- Ir(111) with adsorbed WCl$_{6}$ and no other surface species or termination layer, coverage 0.98 per nm², reacted: split into WCl5 (on Ir) and Cl (on Ir), 1 W-Cl bond opened: vdW-DF2 (remark: the same calculation in r2SCAN+rVV10 missed its lab check; other products may be lower) reactive adsorption energy relative to the gas-phase molecule (negative = exothermic) -1.92 eV
- Ba$_{3}$Al$_{2}$Ge$_{2}$ (Immm), crystal structure from r²SCAN, cell edges a, b, c in order of increasing length: HSE06 specific Sharvin conductance, (111) plane 0.212 ×10¹⁵ S/m²
- diamond cubic Si (Fd$\bar{3}$m), substitutional Nb dopant (Nb$_{Si}$), total magnetic moment 1 μB for q = 0 and 2 μB for q = -1: DD-r2SCAN (remark: such barriers missed their lab check, and real ones can be far lower) classical activation energy for electron capture at charge 0, from the CC diagram 2.20 eV, Marcus activation energy for electron capture by the defect in charge state 0 2.25 eV, E$_{b}$ (Marcus), hole capture, q = -1 2.37 eV
- elementary step Ti(HF)(NH)F* → Ti(NH)F* + HF* on TiN(100) with mixed N/Ti termination: harmonic transition-state theory on rev-vdW-DF2 (remark: this method missed its lab check on barriers; freeing the products takes more than this barrier; a reactant or product has no intact minimum) log10(k$_{f}$/s⁻¹) at 200 °C 10.7, log10(k$_{f}$/s⁻¹) at 300 °C 11.1, log10(k$_{f}$/s⁻¹) at 400 °C 11.4
- single Ag atom on unsupported 1H-phase WSe$_{2}$ monolayer with one substitutional O at an upper-face Se site: rev-vdW-DF2 on r2SCAN+rVV10 geometries (remark: not checked against measurements) E$_{b}$(top→bottom) through the sheet, referenced to the landing site 4.59 eV, energy barrier for penetration through the sheet from below, measured from the landing site 4.54 eV
- GeO$_{2}$ in its anatase form, fully optimized at 0 GPa: r2SCAN+rVV10 (remark: this method missed its lab check) energy relative to rutile 294.3 meV per formula unit
- monoclinic HfO$_{2}$, Os replacing Hf (Os$_{Hf}$), total magnetic moment 2 μB for q = +2 and 3 μB for q = +1: HSE06 mass-weighted lattice relaxation ΔQ between the +2 and +1 charge states 4.68 amu^½ Å, peak atomic displacement for the +2/+1 charge-state pair 0.46 Å
- a-InGaZnO$_{4}$ at a low density of 4.75 g/cm³, O atom (neighbours Ga at 1.88 Å (which has 4 O), In at 2.12 Å (5 O), In at 2.20 Å (5 O), In at 2.51 Å (5 O); 2.2 Å from the defect) at an O vacancy holding one H (charge +1; as H on metal; the missing O was bonded to 2 In and 1 Ga; nearest metals Ga at 1.8 Å, In at 2.3 Å, In at 2.4 Å, Ga at 3.3 Å and Zn at 3.4 Å): r2SCAN (remark: not checked against measurements; a learned potential made the glass; without the cell's charged background, about 0.2 eV higher per unit of positive charge; with the core hole its sign may differ) ΔE$_{B}$(O 1s, initial state) with respect to the pristine-film O average 0.82 eV, initial-state O 1s core-level shift (CLS) from the same atom's binding energy in the pristine structure 1.00 eV
- amorphous WO3 with 4.1 OH per nm² (a model of tungsten's native oxide) versus amorphous SiO2 with 4.1 OH per nm², initial uptake of tetraisopropoxohafnium with no inhibitor, precursor at 10 Pa: transition-state theory on optB88-vdW//r2SCAN+rVV10 (no better than guessing on published processes) (remark: r2SCAN+rVV10 missed its lab check on sticking probabilities; first steps on ideal surfaces, not a film's selectivity; one patch of a glass that a learned potential made; the slab has a lower form; this approach missed its lab check on selectivity; uptake on oxidised W may be too high) orders of magnitude in uptake-rate ratio, oxidized W over SiO$_{2}$, at 150 °C 0.0, orders of magnitude in uptake-rate ratio, oxidized W over SiO$_{2}$, at 250 °C 0.0, orders of magnitude in uptake-rate ratio, oxidized W over SiO$_{2}$, at 350 °C 0.0
- gas-phase reaction SnF3(OH) → SnF2(OH) + F: PBE0-D3(BJ) R(Sn-F_LG) in the reactant, LG = leaving group 1.892 Å, Wiberg-Mayer bond order to the leaving group (total) 0.63, relaxed force constant (1/compliance constant) of the scissile bond 418 N/m, Q$_{Bader}$(L), L = leaving ligand, reactant geometry -0.70 e, vertical electronic dissociation energy (unrelaxed fragments) 454 kJ mol⁻¹
- Cr adatom on freestanding 1H-MoS$_{2}$ (monolayer) with one Mo atom substituted by Re: r2SCAN+rVV10 (remark: this method missed its lab check; the top is a crossing of two electronic states) relative energy of the permeation transition state (reference: isolated atom) 0.44 eV, transition-state energy for passing through the sheet, relative to bulk Cr 4.18 eV, energy change from an adatom on the pristine sheet to the transition state for crossing the sheet 1.81 eV
- Lu-doped wurtzite AlN with Lu on 8.33% of cation sites, σ = 0, single SQS configuration, Al$_{44}$Lu$_{4}$N$_{48}$: r2SCAN+rVV10 cell volume divided by the number of cation sites 21.61 Å^3, c/a ratio 1.587, mean internal coordinate u 0.3841
- amorphous InGaO_x (In/Ga = 1/1), In atom (neighbours O at 2.09, 2.14, 2.22, 2.22, 2.26 and 2.27 Å; nearest metal In at 3.26 Å), pristine structure from quench run 3: r2SCAN ΔSCF (remark: not checked against measurements; a learned potential made the glass) indium 3d core-level binding energy minus its mean value in the film without defects -0.21 eV
- SiH$_{2}$F$_{2}$ on MnP-type RhSi(011), Si-terminated, in the b < a < c axis setting: rev-vdW-DF2 (remark: this method missed its lab check; some starts fell apart, so it may be short-lived) E$_{ad}$ (negative = bound) -0.54 eV, ΔE$_{form}$ with HF, SiH$_{4}$ and H$_{2}$ gases as the energy reference -3.02 eV
- the aqueous cleavage of the Ti-N bond of Ti(NH2)3-NHTi(NH2)3 (a cluster model of a nitrogen-rich nitride of Ti) by F⁻, 3 further explicit waters, etchant at 1 mol/L, a path on which the metal first binds the new group: ωB97M-V/SMD//B3LYP-D4 (remark: this method missed its lab check; rough, as its top isn't a saddle; the metal has fewer neighbors than in many solids, so may react far more easily than its film; the metal may hold too few waters; ωB97M-V's barriers on metals are below measured ones; forms with a further bridge, which can be much lower, were left out) contribution of the gas-phase electronic energy to Δ‡G at T = 25 °C 8.2 kJ mol⁻¹, continuum solvation contribution to the Gibbs energy of activation at 25 °C 33.9 kJ mol⁻¹, zero-point energy contribution to the Gibbs free energy of activation at 25 °C -5.6 kJ mol⁻¹, thermal enthalpy component of the free energy barrier at 25 °C -1.4 kJ mol⁻¹, contribution of the entropy of activation to ΔG‡ at 25 °C (−TΔS‡) 2.8 kJ mol⁻¹
- decomposition of chemisorbed or physisorbed HCO to surface-bound CO and H on Co/Si-terminated CoSi(100): optB88-vdW//rev-vdW-DF2 (remark: not checked against measurements) ΔE of reaction with adsorbates at infinite separation -0.77 eV